* rhombohedral PbLa$_{2}$ZrO$_{6}$ [R32, rhombohedral]: DFT (PBEsol) electron effective mass 1.79 electron masses
* orthorhombic Mg$_{3}$TeSe$_{2}$ [Immm, orthorhombic]: DFT (PBEsol) (remark: doubtful) electron effective mass 0.26 electron masses
* C18H10Cl2 [P-1], at 4 GPa: rVV10 (remark: doubtful: two programs disagree under rVV10) electron effective mass 4.28 electron masses
* monoclinic Sb$_{8}$Se$_{5}$STe$_{6}$ [Cm, monoclinic]: r2SCAN+D3(BJ) lattice constant a 39.81 Å, lattice constant b 4.139 Å, lattice constant c 7.176 Å, density 6.096 g/cm³, mean distance to the nearest neighbour 2.869 Å, β of the conventional cell 93.38 °
* ZrTaSnS6 [Cm]: rev-vdW-DF2 volume 21.8 Å³ per atom
* NbSn2S5Se [P3m1], -1.5% uniaxial strain along [11-20]: r2SCAN+rVV10 lattice constant a 3.588 Å, lattice constant c 18.00 Å, density 4.756 g/cm³, mean distance to the nearest neighbour 2.542 Å, shortest distance from S to its first shell of neighbours 2.501 Å, longest distance from S to its first shell of neighbours 2.562 Å
* hexagonal Mg$_{2}$Ni: DFT (PBEsol) density of states within about 0.4 eV of the Fermi level 0.498 states/eV per atom
* orthorhombic TiTaCo$_{5}$Pt [Pmm2, orthorhombic]: MS-B86bl density of states within about 0.2 eV of the Fermi level 0.604 states/eV per atom
* rhombohedral thallium antimony telluride [R$\bar{3}$m, rhombohedral], under an applied pressure of 3 GPa: DFT (r2SCAN) lattice constant a 4.379 Å, lattice constant c 22.88 Å, density 7.622 g/cm³, mean distance to the nearest neighbour 3.113 Å, shortest distance from Te to its first shell of neighbours 3.056 Å, longest distance from Te to its first shell of neighbours 3.284 Å; vs expt.: TlSbTe2 (F5_1, R-3m) at ambient pressure: a = 4.439, c = 23.2 Å; TlSbTe2 (R-3m) at ambient pressure: density = 7.34 g/cm³ (X-ray density)
* rhombohedral CaSb$_{2}$VO$_{6}$ [R3, rhombohedral]: PBE+U magnetic moment 0.10 μB per atom
* rhombohedral Pb$_{2}$Zn$_{3}$S$_{5}$ [R3m, rhombohedral], under an applied pressure of 6 GPa: DFT (r2SCAN) volume 22.4 Å³ per atom
* monoclinic C$_{5}$H$_{4}$N$_{2}$Se$_{2}$ [P2$_{1}$/m, monoclinic], under an applied pressure of 1 GPa: optPBE-vdW volume 11.7 Å³ per atom
* PbCd2ZnSe4 [Cm]: hybrid DFT (HSE06) volume 29.6 Å³ per atom
* cubic TaRuCoGa [F$\bar{4}$3m, cubic], (111)-plane biaxial strain: +1%: OFR2 density of states within about 0.2 eV of the Fermi level 0.374 states/eV per atom, mean Fermi velocity 3.335 10⁵ m/s, spin polarisation near the Fermi level 98.48 %, largest spin moment on one atom 0.937 μB, energy relative to the unstrained cell 3.221 meV/atom, mean in-plane stress, positive in tension 4.226 GPa
* monoclinic C$_{26}$H$_{12}$Cl$_{4}$GaTe$_{14}$ [P2$_{1}$/m, monoclinic]: r2SCAN+rVV10 (remark: doubtful: the average over energy may be far from the value at the Fermi level itself, and can even change the other way) density of states within about 0.4 eV of the Fermi level 0.060 states/eV per atom
* monoclinic Ba$_{4}$SnGeBi$_{4}$ [Cm, monoclinic], (010)-plane biaxial strain: +2.4%: optPBE-vdW calculated band gap 0.00 eV